First-principles data

- La$_{2}$Rh$_{4}$Ge$_{3}$Si (P$\bar{4}$m2): DFT (r2SCAN) R(450 nm) 45 %, R(550 nm) 44 %, R(633 nm) 50 %, R(650 nm) 52 %
- Nb$_{6}$O$_{13}$ (C2/m): DFT (r2SCAN) R(450 nm) 12 %, R(550 nm) 18 %, R(633 nm) 28 %, R(650 nm) 29 %